Computed values

According to DFT-r2SCAN, the B interstitial (B_i) in monoclinic HfO2 (in the most stable geometry along its diffusion pathway) (remark: a rival form or path lies close; not checked against measurements) has a P_min (q = +3, EF at VBM), lowest principal value of the elastic dipole tensor Pij (P > 0 for expansion) of -3.5 eV, an elastic dipole P_mid (intermediate eigenvalue, positive for outward expansion of the crystal), charge +3, EF = VBM of 14.0 eV and a largest principal value of the elastic dipole tensor in charge state +3 with the Fermi level at the VBM (positive for lattice expansion) of 17.8 eV. According to DFT-HSE06, the Ti interstitial (Ti_i) in 4H-SiC (#186) (most favourable atomic arrangement for each defect charge) (remark: the spin is unsure; not checked against measurements) has a lowest principal elastic dipole moment at charge 0 (positive sign: defect expands the lattice) of 5.8 eV, an intermediate principal elastic dipole component, charge 0 (sign convention: positive = expansive) of 19.7 eV and a P1 in the 0 charge state (elastic dipole principal values ordered P1 ≥ P2 ≥ P3, positive for dilatation of the crystal) of 28.6 eV.